| compound | symmetry | theory | cell volume per atom [Å^3/atom] |
|---|---|---|---|
| ordered In0.5Ga0.5Se0.5Te0.5 | R3m, no. 160 | PBE+D3(BJ) | 29.2 |
| ordered Hf2.5Ti0.5MoN2 | C2, no. 5 | DFT (r2SCAN) | 14.3 |
| Zn2NCl | R3m, no. 160 | PBE+D3(BJ) | 16.5 |
| MgZr2O5 | Cmcm | DFT (PBEsol) | 13.3 |
| ordered Ga0.5Al0.5P | P3m1, no. 156 | PET-OMat-S (machine-learned potential) | 20.9 |
| MnFeNi | I4mm, no. 107 | MEAM (force field) | 11.8 |
| ordered Sn0.375Si0.125Ge0.5 | P-43m, no. 215 | PW91 | 28.3 |
| Pt2Co5Ni | Immm, no. 71 | EAM (force field) | 11.8 |
| CoNiSi2 | Pmn21, no. 31 | DFT (PBE) | 12.0 |
| Zr3Si | P42/n, no. 86 | PET-MAD-S 1.6 (machine-learned potential) | 20.9 |
| TiMoS4 | P-1, no. 2 | r²SCAN+rVV10 | 18.4 |
| AlGaMgO4 | R3m, no. 160 | DFT (PBE) | 10.6 |